Computed values

We ran r2SCAN+rVV10 on the reaction Si-C + HBr → Si-Br + H-C of one molecule with one Si-C bond in amorphous SiOCN with 11% H (modelled as Si40O40N18C10H14) (at one 1.84 Å bond picked as typical, with the attacked Si bonded to 1 O and 3 C, and the leaving C to 2 H and 2 Si at angles of 105°, 109° and 114° to the bond, in the product) (remark: the glass is a bond-switching model) and found that its Si–C distance (attacked atom to leaving atom) is 3.35 Å, its Si···Br separation of the attacked centre and the guest molecule's Br is 2.23 Å, its Br–H distance (Br from the molecule, H the transferred atom) is 4.01 Å and its leaving C–transferred H separation is 1.09 Å.